DFT results

r²SCAN predicts that Fe3As (10-10) [P63/mmc] (13.0 Å film) (remark: doubtful) has a work function φ of 4.54 eV.

rVV10 gives Hf4Te3SeH4I4 [R3m] a compression modulus of 38 GPa.

DFT-LDA predicts that a sheet of Bi4Sb2SeTe8 [Cm] (2 layers) (remark: doubtful) has an E_vac − E_CBM of 4.66 eV.

MACE-MPA-0 (machine-learned potential) predicts that a neutral selenium vacancy in a sheet of Ta2Te2Se (30-atom cell, from the pure elements) has a formation enthalpy of 3.01 eV.

GGA-PBEsol predicts that BSi2As (110) [I-42d] (9.0 Å film) has a surface energy γ of 1.64 J m⁻².

HSE predicts that Nb4ZnSnC2 (11-20) [P-6m2] (7.9 Å film) has a DOS near EF (about ±0.2 eV) of 0.459 states/eV per atom.

HISS gives a neutral carbon vacancy (site 1 of 2) in Zr4GaC3 [P63/mmc] (48-atom cell) a DOS near EF (about ±0.4 eV) of 0.206 states/eV per atom.

HSE predicts that a neutral phosphorus vacancy in NaAlPH [P63mc] (72-atom cell) (remark: doubtful) has a M_tot per cell of 1 μB.

HSE12s+SOC gives the (010) surface of Ba6PtS5 [C2/m] (13.4 Å film) a computed min. direct gap of 2.628 eV.

SOGGA11 predicts that a phosphorus-on-sulfur substitution in AgCu2GaS4 [I-42m] (1 in 16) has a DOS near EF (about ±0.4 eV) of 0.602 states/eV per atom.

WC predicts that Mg2Fe3P [R-3m] (remark: not the ground state) has a DOS near EF (about ±0.4 eV) of 0.770 states/eV per atom, an electron spin polarization in an energy window around EF of -33.45 % and a largest local magnetic moment (spin contribution) of 1.611 μB.

rMS-RPBEl gives In2GaAs3 (100) [Cmc21] (8.2 Å film) an ionization potential (IP) of 4.98 eV.

optB86b-vdW gives P substituting for Sb in Sc2SbBi [P63/mmc] (12.5% P) a DOS near EF (about ±0.4 eV) of 0.310 states/eV per atom.

r²SCAN+rVV10 predicts that a sheet of PbSnTe2 [Amm2] (2 layers) (remark: doubtful) has an ionization potential (IP) of 3.87 eV.

rev-vdW-DF2 gives a sodium-on-barium substitution in 2H-BaNiO3 (1 in 6) a ΔE_sub of 4.88 eV.

r²SCAN+D3(BJ)+SOC predicts that β-SrHfS3 (100) (7.0 Å film) has a surface energy γ of 0.79 J m⁻².

GGA-PBEsol predicts that Nb2VAu2 (001) [I4/mmm] (15.2 Å film) has a DOS near EF (about ±0.2 eV) of 0.818 states/eV per atom.

r²SCAN predicts that the (11-20) surface of Hg2Zn2S3Te [P3m1] (4.0 Å film) has a surface energy γ of 0.12 J m⁻².

GW (G0W0@HSE06) gives a manganese-on-titanium substitution in Ruddlesden–Popper Sr3Ti2O7 [I4/mmm] (1 in 8) a computed largest Eg near the Fermi energy of 3.592 eV and a computed energy gap between occupied and unoccupied states of 3.592 eV. Measurements on undoped Sr3Ti2O7 (layered perovskite, I4/mmm) find a band gap of 3.2 eV.

r²SCAN predicts that Rh6CuAl5 [Cmmm] has an enthalpy of formation of -1.01 eV per atom.

r²SCAN+D4 gives Tl substituting for Al in La5Ag4Al [P4/mmm] (1 in 4) a ΔE_sub of -0.22 eV.

DD-PBE0 gives a tellurium-on-chlorine substitution in Ba2NCl [R-3m] (1 in 7) (remark: doubtful: the k-mesh, or the interpolation on it, may be too coarse) a computed largest Eg near the Fermi energy of 1.742 eV.

r²SCAN gives Cd2SSe (010) [Pmmn] (11.0 Å film) an E_vac − E_CBM of 4.79 eV.

HISS gives MgO (11-20) [P63mc] (6.5 Å film) (remark: doubtful: it includes the strain energy of another functional's geometry) a surface energy γ of 1.48 J m⁻². Experiment gives MgO (Fm-3m) a mean surface energy of 1.2 J/m² (298 K).

HSE gives a neutral zinc vacancy (next to 3 Pd, 4 Pt and 1 Zn) in Pt3Pd2Zn4 [P-3m1] (36-atom cell) a DOS near EF (about ±0.4 eV) of 0.260 states/eV per atom.

r²SCAN+rVV10 predicts that a lead-on-gallium substitution in MgLaPd2Ga [I-4m2] (1 in 5) has a DOS near EF (about ±0.4 eV) of 0.565 states/eV per atom.

GGA-PBEsol predicts that FeCo4Ni (11-20) [P3m1] (3.7 Å film) has a work function φ of 4.48 eV.

r²SCAN+SOC gives a neutral Ti vacancy (6-fold site) in Ti4C3Bi [R-3m] (32-atom cell) a DOS near EF (about ±0.4 eV) of 0.467 states/eV per atom.

HSE predicts that Ru2NiAl3 (101) [P4/mmm] (8.4 Å film) has a work function φ of 3.90 eV.

HSE gives the (0001) surface of Pt2AgTe3 [P-3m1] (10.3 Å film) an ionization potential (IP) of 4.94 eV.

GGA-PBEsol gives TiSbTe [Immm] a computed Eg of 0.00 eV.

r²SCAN predicts that a neutral Hf-on-Zr antisite (site 1 of 5) in HfZr5NbN7 [R3m] (42-atom cell) has a mean outward displacement of first-shell atoms from the defect site of -0.048 angstrom and a maximum host-atom displacement of 0.067 angstrom.